First-principles data

r²SCAN run on Zr5Au3B (P63/mcm), 197Au Mössbauer spectrum finished: quadrupole splitting (QS) at the Au site = 1.91 mm/s, principal EFG component Vzz at the Au site = 17.3 ×10²¹ V/m², electric field gradient asymmetry η at the gold nucleus = 0.53